First-principles data

Crystal; Symmetry; Case; Method; Remark; Result
cubic intermetallic Dy5Mg24; I-43m, No. 217; -; r2SCAN, at 300 K with vibrations; -; mean atomic volume at T = 300 K (r²SCAN, lattice vibrations included) 24.84 Å^3/atom
orthorhombic Sn3Te2Se; Pnma, No. 62; -; r2SCAN's bands fitted to HSE06's (with spin-orbit coupling); -; bandgap of the input band structure (HSE06 with SOC) 0.62 eV
CuGa2AsSe2; I-4m2; -; hybrid DFT (HSE06); -; computed energy band gap 0.9 eV
monoclinic SiB2O5; P2_1, No. 4; -; hybrid DFT (HSE06); -; energy above the convex hull of competing phases 65 meV per atom
orthorhombic GdNbO3 (gadolinium niobium oxide); Pca2_1, No. 29; -; DFT (r2SCAN); -; magnetization M 0.0 Bohr magnetons per atom
orthorhombic SnCdAsP; I2_12_12_1, No. 24; (100)-oriented surface; r2SCAN+rVV10; -; surface energy σ 0.8 J m⁻²
rhombohedral Mg2AlVO6 (magnesium aluminum vanadium oxide); R3, No. 146; temperature: 300, grain: 20; hybrid DFT (HSE06); -; c-axis κ_l at T = 300 K obtained by solving the BTE at the HSE06 level 7.76 W/m·K
orthorhombic BaMgAs2 (barium magnesium arsenide); Imm2, No. 44; -; DFT (r2SCAN); -; "crystal density 4.72 g/cm3; energy above the convex hull of competing phases 40 meV per atom; E_coh per atom 3.42 eV/atom; DOS at the Fermi level 0.12 per eV per atom"
tetragonal Li2In3Ge3 (lithium indium germanide); I-4m2, No. 119; -; DFT-PBEsol; -; bulk elastic modulus 47 GPa
hexagonal AlTaN2 (aluminum tantalum nitride); P6_3/mmc, No. 194; -; DFT (r2SCAN); -; formation energy -1.4 eV/atom
LiVRuSi; P4/nmm; -; Boltzmann equation in the hybrid HSE06; -; "κ_C/(κ_P + κ_C) at 300 K (phonon BTE, HSE06) 1.22 %; HSE06-BTE average phonon linewidth normalized by frequency at 300 K 0.67 %"
MgV3O6; P1; -; Meep, on r2SCAN+U with the gap of HSE06; -; "wire grid polarizer contrast ratio at 248 nm 6.2 dB; wire-grid polarizer transmittance at 248 nm 78 %"
Rb2Mo3O10; C2/c; (221) surface; DFT (r2SCAN); perhaps lowered by a distortion; surface energy σ 0.2 J m⁻²
cubic intermetallic CaLu3Sc4Ir8; Pm-3m, No. 221; -; DFT (r2SCAN); -; magnetization M 0.0 Bohr magnetons per atom
HfBi; P213; -; DFT (r2SCAN); -; bulk elastic modulus 103 GPa
TlBi; P4/mmm; -; r2SCAN+rVV10; -; bulk elastic modulus 42 GPa